Simulation summary

- cubic ordered FeSn0.5Ge0.5 (Fm-3m, No. 225): r2SCAN meta-GGA DOS near EF (about ±0.2 eV) 0.314 states/eV per atom, ⟨vF⟩ 3.286 10⁵ m/s
- MgZrZn (P4/nmm), +2.4% biaxial strain in the (001) plane: DFT-LDA DOS near EF (about ±0.2 eV) 0.691 states/eV per atom, avg. in-plane stress (+ = tension) 1.193 GPa